Calculated properties

DD-PBE0 on HSE06 geometries predicts that interstitial hydrogen neighboring a titanium-on-hafnium substitution in HfO2 (space group Pca21) (charge -2, spin 1/2, about C1 symmetry, nucleus: Ti with 7 O at 2.08 to 2.47 Å, part of the defect and with the most spin) (remark: not checked against measurements; the electron may be partly the host's own) has a nuclear quadrupole coupling constant C_Q of ⁴⁷Ti of 48.7 MHz.
PBEsol (partly with r2SCAN force constants) + T-matrix and Boltzmann transport gives an iodine-on-carbon substitution in zincblende CSi (defect charge +1, concentration 1e20 cm⁻³, carrier-phonon scattering not included) (remark: the same calculation in r2SCAN missed its lab check on dopants that give free carriers; the defect's scattering is probably a little low; from a small supercell, whose images affect the defect strongly) an average rate of phonon scattering by defects at 2 THz from bond-stiffness changes alone of 0.15 ns⁻¹, an average rate of phonon scattering by defects at 3 THz from bond-stiffness changes alone of 1.1 ns⁻¹, an average rate of phonon scattering by defects at 4 THz from bond-stiffness changes alone of 6.9 ns⁻¹, an average rate of phonon scattering by defects at 6 THz from bond-stiffness changes alone of 210 ns⁻¹, an average rate of phonon scattering by defects at 8 THz from bond-stiffness changes alone of 120 ns⁻¹ and an average rate of phonon scattering by defects at 12 THz from bond-stiffness changes alone of 110 ns⁻¹.
ωB97M-V//ωB97X-D3(BJ) gives the gas-phase dissociation Pt(CO)3(SMe2)⁺ → Pt(CO)2(SMe2) + CO⁺ (remark: not checked against measurements) a ΔE_diss(0 K) of 7.53 eV.
optB86b-vdW on r2SCAN geometries predicts that an osmium-on-carbon substitution in CTa2 (space group P-3m1) (chemical potentials bounded by the elemental phases or spontaneous vacancy formation, competing compounds not considered) (remark: not checked against measurements) has a defect formation energy of dissolved Os, Ta-rich chemical potentials, bulk Os reference of 5.52 eV and a defect formation energy of dissolved Os, C-rich chemical potentials, bulk Os reference of 7.51 eV.